1. bare wurtzite ZnO(10-10), F atom (bonded to 2 Zn of the surface) of reacted HF (split into F (on Zn) and H (on O)), coverage 0.75 per nm²: r2SCAN+rVV10 (remark: other products may be lower) shortest F(adsorbate)–Zn(surface) bond length 1.94 Å, F-Zn bond length to surface (max) 2.07 Å, height above the topmost non-hydrogen atom of the adsorbate-free surface 1.4 Å